First-principles data

## CH3NC(CH3)NCH2* on Ru(10-11)
rev-vdW-DF2 results
remark: this method missed its lab check
adsorption energy (negative if bound): -3.80 eV
formation energy (against CH4(g), NH3(g) and H2(g)): 2.34 eV

## monoclinic ZrO2 (space group P21/c), Mg on Zr's site next to interstitial H, charge -1, C1 symmetry
r2SCAN results
bond length H-O (at the defect): 0.989 Å
distance H···O (to the nearest acceptor that the defect's H faces): 1.753 Å
net spin moment: 0 μB

## amorphous In-Ga-Zn oxide (In:Ga:Zn = 2:1:1), O atom (bonded to 1 In, 1 Ga and 1 Zn; 3.72 Å from the defect) at an O vacancy (charge +2; the missing O was bonded to 2 In and 2 Zn; nearest metals Zn at 1.8 Å, Zn at 2.1 Å, In at 2.3 Å, In at 2.7 Å and Ga at 3.3 Å)
HSE06 on r2SCAN geometries results
remark: such values missed their lab check; a learned potential made the glass; includes a lasting rearrangement of the glass
quadrupole coupling C_Q of ¹⁷O: 5.21 MHz

## amorphous InGaZnO4 of low density (5.53 g/cm³), O atom (bonded to 2 In, 1 Ga and 1 Zn; 3.34 Å from the defect) at interstitial H (charge -1; as a hydroxyl; nearest metals In at 2.6 Å, Ga at 2.6 Å, Ga at 3.1 Å, In at 3.3 Å and Ga at 3.4 Å)
r2SCAN results
remark: not checked against measurements; a learned potential made the glass; metals trap two of the electrons, and in HSE06 such forms are almost never as stable as charge +1; without the cell's charged background, about 0.2 eV higher per unit of positive charge; with the core hole its sign may differ
initial-state O 1s binding-energy shift (relative to its element's mean in the defect-free film): 1.03 eV
initial-state O 1s binding-energy shift (relative to the same atom without the defect): 0.08 eV

## gas-phase dissociation InH2(iPr) → InH(iPr) + H
CCSD(T)//ωB97X-D3(BJ) results
remark: not checked against measurements
bond dissociation energy at 0 K: 2.97 eV

## a free-standing (100) film of 6 cation layers cut from antipolar orthorhombic (Pbca) HfO2, indexed on a 10.0 × 5.2 × 5.0 Å cell, with 4 H2O taken up on each face per 26 Å² cell
r2SCAN+rVV10 results
remark: this method missed its lab check
surface energy (mean of both faces, relative to the crystal and free H2O at 0 K): -1.0 J/m²
energy change from the bare film (per H2O taken up, negative if favorable): -1.383 eV

## the aqueous cleavage of the Si-N bond of Si(OH)2F-NHSiH3 (a cluster model of silicon nitride) by OH⁻, 3 further explicit waters, etchant at 1 mol/L, associative path
LC-ωPBE-D3(BJ)/SMD//B3LYP-D4 results
remark: this method missed its lab check
Gibbs energy of the reactant complex relative to the separated reactants (25 °C): -14.8 kJ/mol
Gibbs energy of the first transition state relative to the separated reactants (Si-O forms and 2 H transfers, 25 °C): 37.1 kJ/mol
Gibbs energy of the first intermediate relative to the separated reactants (adduct, 25 °C): -16.8 kJ/mol
Gibbs energy of the second transition state relative to the separated reactants (H transfer, 25 °C): 17.0 kJ/mol
Gibbs energy of the second intermediate relative to the separated reactants (adduct, 25 °C): 13.5 kJ/mol
Gibbs energy of the third intermediate relative to the separated reactants (adduct, 25 °C): -9.3 kJ/mol

## beta-Ga2O3 (space group #12), Be replacing Ga, orientational average, q = -1 defects at 1x10^20 cm^-3 on fourfold (tetrahedral) Ga sites, ignoring scattering from mobile carriers
r2SCAN + T-matrix and Boltzmann transport results
remark: this method missed its lab check on dopants that give free carriers; the defect's scattering is probably a little low; the change in the bonds probably reaches beyond the atoms calculated
lattice thermal conductivity at 300 K (free paths limited by boundaries to 20 nm): 5.63 W/(m K)
lattice thermal conductivity at 300 K (free paths limited by boundaries to 100 nm): 9.19 W/(m K)
lattice thermal conductivity at 300 K (free paths limited by boundaries to 1000 nm): 14.1 W/(m K)

## NiAl (space group #221), V_Ni-V_Al divacancy
RPBE results
remark: the same calculation in r2SCAN missed its lab check on diffusion in compounds; its lowest form is 2 × Ni vacancy plus Ni on Al's site
effective formation energy (stoichiometric crystal at 300 °C): 1.64 eV

## a free-standing (011) film of 8 cation layers cut from polar orthorhombic (Pca21) Hf0.5Zr0.5O2, polar axis c, Hf and Zr in alternate planes, with 1 × (O replaced by NH) on each face per 37 Å² cell, faces named by its polarization as cut
r2SCAN+rVV10 results
remark: not checked against measurements
energy of the crystal that it was cut from relative to the bulk monoclinic (P21/c) phase: 38.7 meV per cation

## alpha-quartz SiO2 (space group #154), interstitial Ir atom, minimum-energy configuration at every charge state
DD-r2SCAN results
remark: the supercell may bias an open shell's anisotropy; not checked against measurements
lowest principal value of the elastic dipole (positive if it expands the crystal) (charge +1, Fermi level at the valence band top): 3.6 eV
middle principal value of the elastic dipole (positive if it expands the crystal) (charge +1, Fermi level at the valence band top): 4.3 eV
highest principal value of the elastic dipole (positive if it expands the crystal) (charge +1, Fermi level at the valence band top): 7.3 eV

## clean W(110) surface, reaction C3H9Si* + H2O → C3H10Si + OH* at a full inhibitor layer of chlorotrimethylsilane (bound by SiMe3Cl → SiC3H9* + Cl*; 2.0 per nm²), 1.48 nm² periodic slab model
rev-vdW-DF2//r2SCAN+rVV10 results
remark: r2SCAN+rVV10 missed its lab check on layers' densities and losses
reaction energy (from the separated reactants to the separated products): 0.05 eV

## gas-phase dissociation AlH2Et⁻ → AlHEt + H⁻
ωB97M-V//ωB97X-D3(BJ) results
remark: not checked against measurements
dissociation energy at 0 K: 3.00 eV

## ionizing collision of an electron with a free GeBr2 molecule producing GeBr + Br⁺ + 2e
B2GP-PLYP-D3(BJ)//ωB97X-D3(BJ) results
remark: not checked against measurements
thermochemical threshold energy at 0 K: 15.10 eV

## gas-phase dissociative ionization e⁻ + GeH2(NCMe) → GeH(NCMe)⁺ + H + 2 e⁻, NCMe: acetonitrile
PBE0-D3(BJ)//ωB97X-D3(BJ) results
remark: not checked against measurements
thermochemical threshold energy at 0 K: 8.96 eV

## Ta solute at the fcc Cu Σ3 (111)[1-10] STGB (coherent twin), substitutional at Cu site, 1.51 solute atoms/nm²
r2SCAN results
remark: the solute's site lies off the boundary plane
shortest Ta-Cu distance: 2.58 Å
Bader charge of the Ta solute: 1.18 e
expansion normal to the boundary, relative to the clean one: 0.05 Å

## SiC (space group #186), interstitial He at the (3,1) single Shockley stacking fault on the (0001) plane, 4H, Zhdanov sequence towards the Si face, q = 0
HSE06 on r2SCAN geometries (VASP) results
remark: not checked against measurements
segregation energy (on the lowest site in or beside the fault, negative if bound): -0.007 eV

## SiH3SiH2 adsorbed on Ru/Si-terminated CsCl-type RuSi(110)
r2SCAN+rVV10//rev-vdW-DF2 results
remark: the same calculation in rev-vdW-DF2 missed its lab check; a bond is so stretched that an adsorbate may be little more than its pieces; some starts fell apart, so it may be short-lived
formation energy (against SiH4(g) and H2(g)): -2.55 eV

## clean TiN(100), surface Ti atom (bonded to 5 N, and to F of the adsorbate; 0.1 Å below the adsorbate-free surface's top heavy atom) beside reacted hexafluorobutadiene (split into C4F5 (on Ti) and F (on Ti)), surface coverage 0.86 nm⁻²
r2SCAN ΔSCF on r2SCAN+rVV10 geometries results
remark: its lab check passed, but had no case like this; its calibration, in a metal, may not carry over; other products may be lower
core-level Ti 2p3/2 binding energy (from the Fermi level, calibrated to one measured line): 454.94 eV

## gas-phase reaction AlF3(PH3) → AlF3 + PH3
r2SCAN-D4//PBE0-D3(BJ) results
remark: this method missed its lab check
bond dissociation enthalpy at 298 K: 87.0 kJ/mol

## 2H-AlN, Mn replacing Al, charge state 0, 4 unpaired spins, defect concentration 1e20 cm⁻³
HSE06 (partly with r2SCAN force constants) + T-matrix and Boltzmann transport results
remark: the same calculation in r2SCAN missed its lab check; leaves out scattering by the defect's spin or reorientation
mean phonon-defect scattering rate (2 THz): 1.3 ns⁻¹
mean phonon-defect scattering rate (3 THz): 9.1 ns⁻¹
mean phonon-defect scattering rate (4 THz): 53 ns⁻¹
mean phonon-defect scattering rate (6 THz): 220 ns⁻¹
mean phonon-defect scattering rate (8 THz): 93 ns⁻¹
mean phonon-defect scattering rate (12 THz): 75 ns⁻¹

## H/Si(100)-(2×1) (1 ML, one H per dimer atom), O atom (in CH3O; bonded to C, and to Si of the surface) of reacted HCHO (turned into CH3O (with H from the slab, on Si)), surface coverage 0.85 nm⁻²
PBEsol ΔSCF on r2SCAN+rVV10 geometries results
remark: other products may be lower
core-level O 1s binding energy (from the vacuum level of the adsorbate-free surface, calibrated to one measured line): 536.45 eV

## bare Ru(0001) surface relative to amorphous SiO2 with 4.1 OH nm⁻², initial uptake of (2,4-dimethylpentadienyl)(ethylcyclopentadienyl)ruthenium after the inhibitor acetylacetone (enol) (100 Pa; a full layer wherever it stays), at 10 Pa precursor
transition-state theory on r2SCAN+rVV10 (no better than guessing on published processes) results
remark: this method missed its lab check on sticking probabilities; first steps on ideal surfaces, not a film's selectivity; one patch of a glass that a learned potential made; the slab has a lower form; this approach missed its lab check on selectivity; uptake on Ru(0001) may be too high; uptake on SiO2 is rough
log10 of the uptake rate on Ru(0001) over that on SiO2 (250 °C): -3.7
log10 of the uptake rate on Ru(0001) over that on SiO2 (350 °C): -4.0

## the reaction CCHCHCHC* → CHCHCHC* + C* on Rh(111)
rev-vdW-DF2 results
remark: not checked against measurements
reaction energy (each species adsorbed separately): 0.58 eV

## a-In–Ga–Zn–O with cation ratio In:Ga:Zn = 1:2:1, In atom (bonded to 4 O; to 5 O without the defect; 1.78 Å from the defect) at an O vacancy (charge +2; the missing O was bonded to 1 In and 2 Ga; nearest metals In at 1.8 Å, Ga at 2.1 Å, Ga at 2.9 Å, Zn at 3.2 Å and Ga at 3.3 Å)
HSE06 on r2SCAN geometries results
remark: such values missed their lab check, which had only other elements; a learned potential made the glass
quadrupole coupling C_Q of ¹¹⁵In: -390 MHz

## amorphous In-Ga-Zn oxide (In:Ga:Zn = 3:1:2), O atom (bonded to 1 Ga and 3 Zn; 2.66 Å from the defect) at interstitial H (charge -1; as H on metal; nearest metals Zn at 1.8 Å, In at 1.9 Å, Zn at 2.5 Å, In at 2.7 Å and Ga at 3.3 Å)
r2SCAN results
remark: such values missed their lab check; a learned potential made the glass; usually not the lowest form at this charge; includes a lasting rearrangement of the glass
quadrupole coupling C_Q of ¹⁷O: -2.37 MHz
field-gradient asymmetry η: 0.57

## clean Ir(111) surface, O atom (in C4CrO4; bonded to C; O-C 1.17 Å) of reacted Cr(CO)6 (split into C4CrO4 (on Ir) and 2 × CO (on Ir)), surface coverage 0.98 nm⁻²
RPBE ΔSCF on r2SCAN+rVV10 geometries results
remark: its lab check passed, but had no case like this; other products may be lower
core-level O 1s binding energy (from the Fermi level, calibrated to one measured line): 530.75 eV

## the reaction CH3CCHCCH2* → CH2CCHCCH2* + H* on Sc/Si-terminated ScSi(010) (axes c < a < b)
rev-vdW-DF2 results
C-H distance in the transition state (breaking bond): 1.82 Å
magnitude of the transition state's imaginary frequency (rigid slab): 790 cm-1
net Bader charge on the adsorbate in the transition state: -2.50 e
zero-point correction to the forward barrier: -0.15 eV

## Co–Cl bond scission on electron attachment to gas-phase CoCl giving Co⁻ and neutral Cl
PBE0-D3(BJ)//ωB97X-D3(BJ) results
remark: not checked against measurements; the double hybrid and the other functionals disagree
thermochemical threshold energy at 0 K: 3.01 eV

## bare Mo(110), reaction [C4H10O3P]* + Mo(cht)(CO)3 → [C4H10O3P]Mo(cht)(CO)2* + CO (Mo(cht)(CO)3 = tricarbonyl(cycloheptatriene)molybdenum) at a full inhibitor layer of butylphosphonic acid (bound by BuPO3H2 → PC4H10O3* + ½ H2; 5.9 per nm²), 1.54 nm² cell, gas at 10 Pa
transition-state theory on r2SCAN+rVV10 results
remark: not checked against measurements; from a constrained structure, not a true saddle; with estimated vibrations
log10 of the prefactor of the reaction from the adsorbed state in s⁻¹ (250 °C): 9.7
log10 of the rate constant of the reaction from the adsorbed state in s⁻¹ (250 °C): -58.2

## gaseous RhH(CH2CHCH2)(NH2)(CO)
ωB97X-D3(BJ) results
dipole moment: 1.80 D

## a-In–Ga–Zn–O with cation ratio In:Ga:Zn = 2:1:3, In atom (bonded to 6 O at 2.03 to 2.37 Å), pristine, quenched model 2
r2SCAN results
remark: such values missed their lab check, which had only other elements; a learned potential made the glass
quadrupole coupling C_Q of ¹¹⁵In: -308 MHz
field-gradient asymmetry η: 0.42